Calculated properties

| crystal | symmetry | functional | result |
|---|---|---|---|
| SrMg4Ni | Pmma | r2SCAN meta-GGA | second-order elastic constant C11 55.0 GPa; second-order elastic constant C12 33.5 GPa; second-order elastic constant C13 23.2 GPa; second-order elastic constant C22 55.7 GPa; second-order elastic constant C23 28.1 GPa; second-order elastic constant C33 50.6 GPa |
| Ca3Zr2SnN6 | C2/m | r2SCAN meta-GGA | second-order elastic constant C11 336 GPa; second-order elastic constant C12 101 GPa; second-order elastic constant C13 73.3 GPa; second-order elastic constant C22 336 GPa; second-order elastic constant C23 73.5 GPa; second-order elastic constant C33 335 GPa |
| Ba2ZnP2 | Ibam | r2SCAN+rVV10 | second-order elastic constant C44 14.6 GPa; second-order elastic constant C55 21.8 GPa; second-order elastic constant C66 19.8 GPa |
| Sc8Se3S4 | C2/m | r2SCAN meta-GGA | second-order elastic constant C44 31.6 GPa; second-order elastic constant C55 31.4 GPa; second-order elastic constant C66 31.4 GPa; second-order elastic constant C15 -1.9 GPa; second-order elastic constant C25 -0.3 GPa; second-order elastic constant C35 -2.4 GPa |
| Gd2Cu(SO4)2(TeO3)2 | P-1 | r2SCAN meta-GGA | second-order elastic constant C11 123 GPa; second-order elastic constant C12 25.0 GPa; second-order elastic constant C13 41.6 GPa; second-order elastic constant C22 103 GPa; second-order elastic constant C23 39.6 GPa; second-order elastic constant C33 85.6 GPa |
| Mg2Ag2Ga3 | C2/m | r2SCAN meta-GGA | second-order elastic constant C44 31.5 GPa; second-order elastic constant C55 23.9 GPa; second-order elastic constant C66 8.8 GPa; second-order elastic constant C15 5.0 GPa; second-order elastic constant C25 -1.4 GPa; second-order elastic constant C35 9.5 GPa |
| HfTa3C2 | P-3m1 | r2SCAN meta-GGA | second-order elastic constant C11 483 GPa; second-order elastic constant C12 112 GPa; second-order elastic constant C13 108 GPa; second-order elastic constant C33 477 GPa; second-order elastic constant C44 102 GPa; second-order elastic constant C14 45.4 GPa |
| BiIn2IrO8 | Cmmm | r2SCAN meta-GGA | second-order elastic constant C11 397 GPa; second-order elastic constant C12 27.0 GPa; second-order elastic constant C13 136 GPa; second-order elastic constant C22 266 GPa; second-order elastic constant C23 119 GPa; second-order elastic constant C33 394 GPa |